Calculated properties

| Compound | Theory | Remark | Forward barrier from the local minimum just before the transition state [eV] | Reverse barrier from the local minimum just after the transition state [eV] |
|---|---|---|---|---|
| reaction Ta(CH3CH(CH2)CH3)F4* + H* → TaF4* + CH3CH(CH3)CH3* on Al3Ta(110) | non-spin-polarized r2SCAN+rVV10//rev-vdW-DF2 | the same calculation in rev-vdW-DF2 missed its lab check; these minima needn't be the lowest | 0.753 | 0.984 |
| reaction CH3CNCH3* → CH3NCCH2* + H* on MnP-type RhSi(011) | non-spin-polarized r2SCAN+rVV10//rev-vdW-DF2 | the same calculation in rev-vdW-DF2 missed its lab check; these minima needn't be the lowest | 1.289 | 0.946 |
| the reaction CH3CHCH2* → CH2CHCH2* + H* on CoSi2(110) | non-spin-polarized r2SCAN+rVV10//rev-vdW-DF2 | the same calculation in rev-vdW-DF2 missed its lab check; these minima needn't be the lowest | 0.113 | 0.223 |
| the reaction CH2C(C)C(C)CHO* + O* → CH2C(C)C(C)CO* + OH* on Ru(0001) | non-spin-polarized r2SCAN+rVV10//rev-vdW-DF2 in VASP | the same calculation in rev-vdW-DF2 missed its lab check; these minima needn't be the lowest | 1.293 | 0.861 |
| AlH(CH3)Cl_ad → AlHCl_ad + CH3_ad step on the Al3Ti(110) slab | non-spin-polarized r2SCAN+rVV10//rev-vdW-DF2 in VASP | the same calculation in rev-vdW-DF2 missed its lab check; these minima needn't be the lowest | 0.613 | 0.168 |
| reaction Ir(C2H4)(Cp)* → Ir(C2H4)* + (Cp)* on IrAl(110) | non-spin-polarized r2SCAN+rVV10//rev-vdW-DF2 | the same calculation in rev-vdW-DF2 missed its lab check; these minima needn't be the lowest | 0.815 | 0.100 |
| the reaction PF3* → PF2* + F* on Rh(211) | non-spin-polarized r2SCAN+rVV10//rev-vdW-DF2 | the same calculation in rev-vdW-DF2 missed its lab check; these minima needn't be the lowest | 0.246 | 0.659 |
| reaction I2* → 2 I* on tetragonal MoSi2(112) | non-spin-polarized r2SCAN+rVV10//rev-vdW-DF2 | the same calculation in rev-vdW-DF2 missed its lab check; these minima needn't be the lowest | 0.049 | 2.066 |
| the reaction SiH2Br* → SiHBr* + H* on TiSi(210) | non-spin-polarized r2SCAN+rVV10//rev-vdW-DF2 in VASP | the same calculation in rev-vdW-DF2 missed its lab check; these minima needn't be the lowest | 0.243 | 0.131 |
| reaction TiBr2* + H* → TiBr* + HBr* on C49-TiSi2(021) | non-spin-polarized r2SCAN+rVV10//rev-vdW-DF2 in VASP | the same calculation in rev-vdW-DF2 missed its lab check; these minima needn't be the lowest | 1.189 | 0.058 |
| the reaction C2H5* → C2H4* + H* on CoAl(110) | non-spin-polarized r2SCAN+rVV10//rev-vdW-DF2 | the same calculation in rev-vdW-DF2 missed its lab check; these minima needn't be the lowest | 0.055 | 0.666 |
| reaction H2* + Cl* → HCl* + H* on Mo3Si(110) | non-spin-polarized r2SCAN+rVV10//rev-vdW-DF2 | the same calculation in rev-vdW-DF2 missed its lab check; these minima needn't be the lowest | 1.044 | 0.054 |